* Zr-Pt-Cu-Al compound Zr3PtCu2Al3 [P31m, no. 157]: MS-PBEl D(E) averaged from about 0.4 eV below to about 0.4 eV above EF 0.533 states/eV per atom
* Ti-Ru-Al compound Ti5Ru6Al [Immm, no. 71], neutral V_Ti center (site 1 of 3), 24-atom simulation cell: HSE06 hybrid DFT D(E) averaged from about 0.4 eV below to about 0.4 eV above EF 0.423 states/eV per atom